Computed values

| Compound | Space group | Functional | Heat of formation [eV per atom] | lab value |
|---|---|---|---|---|
| HgAg₂SiSeS₃ | Pmn2₁ | hybrid DFT (HSE06) | -0.42 | - |
| GaInTe₃ | Cc | DFT-PBEsol | -0.27 | - |
| ordered Ta₀.₅Nb₁.₅GaC | P3m1 | DFT (r2SCAN) | -0.60 | - |
| wurtz-stannite GaCd₂AgS₄ | - | hybrid DFT (HSE06) | -0.71 | - |
| GaPd₂Mg₂ | Immm | DFT (r2SCAN) | -0.62 | - |
| Pb9(ClO4)2F16 | R-3 | r2SCAN+rVV10 | -1.89 | - |
| cochromite (cobalt chromite) | - | r2SCAN+U | -2.13 | formation enthalpy -1432.2 kJ/mol (spinel, 298 K) |
| ordered LiNiGa₀.₅Al₀.₅O₃ | C2 | r2SCAN+U | -2.16 | - |
| Sc₂GeTe₄ | I4̄2d | r2SCAN+rVV10 | -0.93 | - |
| Ga₃Co₂Sr | P6/mmm | DFT (r2SCAN) | -0.19 | - |
| InSc₂Te | P6₃/mmc | DFT (r2SCAN) | -0.80 | - |
| VHgLiO₄ | P4̄2₁m | r2SCAN+U | -1.87 | - |
| Cr₂P₃O₁₁ | C2/c | r2SCAN+U | -2.37 | - |
| V₂ScO₆ | P2₁ | r2SCAN+U | -2.78 | - |
| Sc₂SeS₂ | Fddd | r2SCAN+rVV10 | -2.13 | - |
| Ti(CO₃)₂ (titanium(IV) carbonate) | Pa3̄ | DFT (r2SCAN) | -1.98 | - |